Calculated properties

formula; symmetry; method; remark; result
NbZrO3N; #4; HSE06 hybrid DFT; without LO-TO splitting; highest phonon wavenumber at q = 0 (without LO–TO splitting) 808 cm^-1
Be2BPN4; #7; Boltzmann equation in the hybrid HSE06; -; "κ_C/(κ_P + κ_C) at 300 K (phonon BTE, HSE06) 0.07 %; ratio of κ_L along the most conductive direction to that along the least conductive at 300 K (Boltzmann transport, HSE06) 1.11; smallest eigenvalue of κ_lat (HSE06, phonon BTE, T = 300 K) 215.26 W/(m K); mean relative phonon linewidth at 300 K (BTE, HSE06) 0.11 %; HSE06 lattice thermal conductivity κ_lat at 300 K, averaged over x, y and z 225.7 W/(m K)"
InCd2Ag3; #164; r2SCAN meta-GGA; -; magnetic moment per atom 0.00 μB per atom
Ta3Rh3Sb4; I-43d; r²SCAN, of the electrons alone, at long wavelengths; -; "n_max − n_min 0.000; refraction index 6.105"